Computed values

When RuN2 (space group Pnnm) is calculated with r²SCAN (remark: doubtful), the formation energy from the elements is 0.3 eV/atom.